Simulation summary

rev-vdW-DF2 gives the band of the rock of CH3 bonded to N (mixed with the antisymmetric N-C stretch of CH3 bonded to N; the 3rd highest in wavenumber of 3 such; 6 modes per cell) at the reacting site after the step N-H* + Hf(NMe2)4 → N-Hf(NMe2)3* + HNMe2 on β-Si₃N₄(10-10) with 4.5 NH₂/nm² and 4.5 NH/nm² (slab model with a cell area of 1.3 nm²) (remark: not checked against measurements; the product may have lower forms) an infrared intensity (per cell, field normal to the surface) of 6.7 km/mol.
r2SCAN predicts that Mo_Al at the (112)[1-10] symmetric tilt grain boundary in θ-CuAl₂ (solute at the Al site with the most free volume, 1 atom per 0.83 nm²) (remark: not checked against measurements) has a segregation energy from a substitutional site in bulk CuAl2 (negative if bound) of -0.16 eV.
r2SCAN gives a Ga atom (bonded to 5 O; to 4 O without the defect; 2.88 Å from the defect) at interstitial H (charge -1; as a hydroxyl; nearest metals Zn at 2.4 Å, Zn at 2.5 Å, Ga at 2.9 Å, Ga at 3.2 Å and In at 3.3 Å) in non-crystalline In–Ga–Zn oxide with [In]:[Ga]:[Zn] = 3:1:2 (remark: such values missed their lab check; a learned potential made the glass; it may ionize in a larger cell; metals trap two of the electrons, and in HSE06 such forms are almost never as stable as charge +1; includes a lasting rearrangement of the glass) a quadrupole coupling C_Q of ⁷¹Ga of 5.2 MHz and a field-gradient asymmetry η of 0.12.
HSE06 gives S on O's site next to Zn on Ga's site in beta-Ga2O3 (C2/m) (in its lowest form at each charge) (remark: its two charges lie on unlike sites or axes; not checked against measurements) a transition level above valence band (+3/+1) of 1.74 eV, a pressure coefficient of the transition level's height above the valence band (+3/+1) of -23 meV/GPa and a pressure coefficient of the transition level's depth below the conduction band (+3/+1) of 70 meV/GPa.